First-principles data

Compound  Case  Method  Remark  Result
a-InGaZnO<sub>4</sub> (6.9 OH/nm²)  band of the antisymmetric C-H stretch of CH3 bonded to Ga (4 modes per cell) at the reacting site before the step O-GaMe2* + H2O → O-GaMe(OH)* + CH4 (earlier: GaMe3 binds at O-H and loses Me as CH4), 1.2 nm² surface cell  rev-vdW-DF2  not checked against measurements; one small patch, and a learned potential made the glass  I<sub>IR</sub> per cell (E ⊥ surface) 14 km/mol
α-cristobalite SiO2(101) with 4.9 single silanols per nm²  band of the antisymmetric Hf-Cl stretch of Cl bonded to Hf (one mode per cell) at the reacting site after the step Mg-O-H* + HfCl4 → Mg-O-HfCl3* + HCl (earlier: MgCp2 binds at O-H and loses Cp as CpH, then H2O replaces the grafted group's Cp with OH, releasing CpH), 1.6 nm² cell  r²SCAN+rVV10  not checked against measurements; the product may have lower forms; less sure, as it couples to atoms that were held  I<sub>IR</sub> per cell (E ⊥ surface) 49 km/mol
otherwise H-covered Si(001)-2×1  band of the umbrella of GeH3 bonded to Ge (one mode per cell) at the reacting site after the step Ge2H6(g) → Ge2H5* + H* (at the two atoms of one dimer (bare Si and bare Ge)), 2.4 nm² cell  rev-vdW-DF2  not checked against measurements; the product may have lower forms  I<sub>IR</sub> per cell (E ⊥ surface) 1.7 km/mol
hydroxylated α-Al2O3(0001), with 15.3 bridging OH per nm²  band of the Al-O stretch of OH bonded to two Al (3 modes per cell) at the reacting site after the step O-H* + HfI4 → O-HfI3* + HI, 1.4 nm² cell  PBEsol  not checked against measurements; the product may have lower forms; less sure, as it couples to atoms that were held  I<sub>IR</sub> per cell (E ⊥ surface) 21 km/mol
amorphous Si3N4 with 4.3 NH2 and 4.3 NH per nm²  band of the antisymmetric N-H stretch of weakly hydrogen-bonded NH2 bonded to Si (one mode per cell) at the reacting site after the step N-H* + SiMe3(NMe2) → N-SiMe3* + HNMe2, 1.2 nm² cell  PBEsol  not checked against measurements; one small patch, and a learned potential made the glass; the product may have lower forms; rough, from few k-points  IR intensity per cell summed over both in-plane directions 64 km/mol
Ge(100)-(2×1), with one SH and one H on each dimer, and every SH on the same side of the row  band of the Hf-S stretch of S bonded to Ge and Hf (mixed with the Ge-S stretch of S bonded to Ge and Hf; one mode per cell) at the reacting site after the step S-H* + HfCl4 → S-HfCl3* + HCl, 1.3 nm² cell  rev-vdW-DF2  not checked against measurements; the product may have lower forms  I<sub>IR</sub> per cell (E ⊥ surface) 0.2 km/mol
bare Ru(0001)  band of the antisymmetric deformation of CH3 bonded to In (4 modes per cell) at the reacting site after the step InMe3 → InMe2* + Me*, 1.0 nm² cell  rev-vdW-DF2  not checked against measurements; the product may have lower forms  I<sub>IR</sub> per cell (E ⊥ surface) 0.0 km/mol
bare Ir(111)  band of the Ir-O stretch of O bonded to Ir and Mo (one mode per cell) at the reacting site after the step MoO2Cl* → MoO2* + Cl* (earlier: MoO2Cl2 dissociates at its bond to Cl), 1.0 nm² cell  r²SCAN+rVV10  not checked against measurements; the product may have lower forms  I<sub>IR</sub> per cell (E ⊥ surface) 6.3 km/mol